Computed values

Compound & Space group & Method & Result \\
\hline
C16H13N3O4 & P-1 & r2SCAN+rVV10 & mean C Bader volume 9.1 Å^3; mean H Bader volume 5.8 Å^3; mean O Bader volume 16.0 Å^3; mean N Bader volume 14.5 Å^3 \\
Ti2ZnGa & Fm-3m & r2SCAN & mean Ti Bader volume 12.1 Å^3; mean Zn Bader volume 17.3 Å^3; mean Ga Bader volume 20.1 Å^3 \\
SrLaZn & I4mm & r2SCAN & mean Sr Bader volume 26.2 Å^3; mean La Bader volume 40.7 Å^3; mean Zn Bader volume 35.9 Å^3 \\
Tl5NaBr6 & C2/m & r2SCAN+rVV10 & mean Na Bader volume 10.1 Å^3; mean Tl Bader volume 32.6 Å^3; mean Br Bader volume 39.2 Å^3 \\
C16H4AgCl4N8 & I4_1/a & r2SCAN+rVV10 & mean Ag Bader volume 19.0 Å^3; mean C Bader volume 8.0 Å^3; mean N Bader volume 17.3 Å^3; mean H Bader volume 5.1 Å^3; mean Cl Bader volume 29.9 Å^3 \\
RuMn3Nb2 & P6_3/mmc & r2SCAN & mean Nb Bader volume 15.6 Å^3; mean Mn Bader volume 12.9 Å^3; mean Ru Bader volume 18.9 Å^3 \\
silver antimony diselenide (AgSbSe2) & Cm & r2SCAN+rVV10 & mean Ag Bader volume 20.6 Å^3; mean Sb Bader volume 23.2 Å^3; mean Se Bader volume 26.9 Å^3 \\
Al2CuZr & R-3m & r2SCAN & mean Zr Bader volume 16.6 Å^3; mean Cu Bader volume 20.5 Å^3; mean Al Bader volume 13.5 Å^3 \\
PtNiY2 & Amm2 & r2SCAN & mean Y Bader volume 16.1 Å^3; mean Ni Bader volume 23.1 Å^3; mean Pt Bader volume 29.7 Å^3 \\
SnMn4O8 & C2/m & r2SCAN+U & mean Mn Bader volume 9.0 Å^3; mean Sn Bader volume 9.7 Å^3; mean O Bader volume 14.2 Å^3 \\
Ag15Mg2Sr2 & R-3m & r2SCAN & mean Sr Bader volume 20.1 Å^3; mean Mg Bader volume 8.8 Å^3; mean Ag Bader volume 21.8 Å^3 \\
KCd2SbBr8 & P2/m & r2SCAN+rVV10 & mean K Bader volume 19.6 Å^3; mean Cd Bader volume 17.7 Å^3; mean Sb Bader volume 20.9 Å^3; mean Br Bader volume 37.3 Å^3 \\